Simulation summary

Compound, Case, Theory, Remark, "Solute binding energy relative to a substitutional site in bulk Cu, negative if bound [eV]"
fcc Cu Σ11 (332)[1-10] symmetric tilt grain boundary containing Pd solute, "solute on the Cu site 1.4 Å away from the interface plane, boundary area of 1.20 nm² per solute atom", r2SCAN meta-GGA, this method missed its lab check, -0.02